Calculated properties

r²SCAN+rVV10 gives BaCa2BiAs (P4mm) an ab-plane effective electron mass of 0.24 m₀ and a m<sub>e</sub>* along c of 0.32 m₀.

r²SCAN+rVV10 predicts that NaHg2OsO4 (I-4m2) has a ΔE<sub>hull</sub> of 168 meV per atom, a cohesive energy per atom of 3.70 eV atom⁻¹, a theoretical density of 6.28 g/cc and a spin-orbit-corrected formation energy per atom of -0.847 eV atom⁻¹.

DFT (r2SCAN) predicts that PtAlO<sub>2</sub> (P6<sub>3</sub>/mmc, #194) has a free-carrier plasma frequency of 4.89 eV, a √⟨v_F²⟩ of 8.47 ×10⁵ m/s, a figure of merit ρ<sub>0λ</sub> of 19.6 ×10⁻¹⁶ Ω m², a lowest plasma frequency ω<sub>p</sub> of 0.50 eV, a max. plasma freq. of 5.98 eV and a best-axis ρλ of 13.1 ×10⁻¹⁶ Ω m².

DFT (r2SCAN) predicts that BaIn3Ge2 (C2/m) has an average Bader volume per Ba atom of 28.1 Å^3, an average Bader volume per In atom of 26.5 Å^3 and an average Bader volume per Ge atom of 28.8 Å^3.

r²SCAN+rVV10 gives H<sub>3</sub>TeSBr<sub>3</sub> (P1, #1) a mean atoms-in-molecules (AIM) charge on H of 0.16 e, a mean atoms-in-molecules (AIM) charge on Te of 0.73 e, a mean atoms-in-molecules (AIM) charge on S of 0.13 e and a mean atoms-in-molecules (AIM) charge on Br of -0.45 e.

DFT (r2SCAN) gives Cu<sub>2</sub>AsSe<sub>2</sub>S (Cmc2<sub>1</sub>, #36) a resistivity × MFP, worst axis of 46.5 ×10⁻¹⁶ Ω m².

r²SCAN+rVV10 predicts that BaAgAsS<sub>4</sub> (I-4, #82) has an energy separation ΔE to the next valence band of 0.56 eV.

DFT (r2SCAN) predicts that CaRu2Zn2C (P4/mmm) has an EFG V<sub>zz</sub> (Ca) of -1.59 ×10²¹ V/m², a η of the EFG at Ca of 0.00, a Ca quadrupolar coupling constant C<sub>Q</sub> (absolute value) of 1.57 MHz, a highest pure quadrupole resonance frequency of calcium of 0.336 MHz, an EFG V<sub>zz</sub> (Ru) of 11.5 ×10²¹ V/m² and a η of the EFG at Ru of 0.18.